{"formula": "zinc-blende CdTe", "sg": "F-43m", "case": "Na on Cd's site next to interstitial H, charge 0, atom: Cd with 4 Te at 2.79 to 2.91 Å and 1 Na at 3.28 Å, 3.3 Å from the defect", "xc": "r²SCAN ΔSCF", "remark": "such values missed their lab check, which had only other elements", "ΔBE(Cd 3d) vs. defect-free bulk [eV]": 0.00, "initial-state component of the cadmium 3d XPS chemical shift, referenced to the defect-free host [eV]": 0.01, "screening contribution to the Cd 3d binding-energy shift with respect to the pristine crystal [eV]": -0.01}